First-principles data

| Compound | System | Theory | Remark | Ground-state q_Bader(C) [e] | Bader charge of C with the core hole (hole charge included) [e] | Bader electron gain ΔN of the adsorbate in response to core ionization (overestimates the transferred charge) |
|---|---|---|---|---|---|---|
| a-SiO2 with CH3 bonded to surface Si at 4.1 groups/nm² | C atom (in a molecule with no bond to the surface; bonded to H, C and 2 Co) of intact adsorbed dicobalt hexacarbonyl tert-butylacetylene, coverage 0.69 per nm² | r2SCAN on r2SCAN+rVV10 geometries | one small patch, and a learned potential made the glass | -0.29 | -1.25 | 0.04 |
| clean (0001) surface of ruthenium | C atom (in C9H9O3Ru; bonded to 3 C and Ru, and to Ru of the surface) of the adsorbed product of the step Ru(dmbd)(CO)3 → C9H9O3Ru* + H* (Ru(dmbd)(CO)3 dissociates at a C-H bond of one of the diene's methyls; dmbd = 2,3-dimethylbutadiene), coverage 0.99 per nm² | r2SCAN on r2SCAN+rVV10 geometries | the product may have lower forms | -0.19 | -1.18 | 0.76 |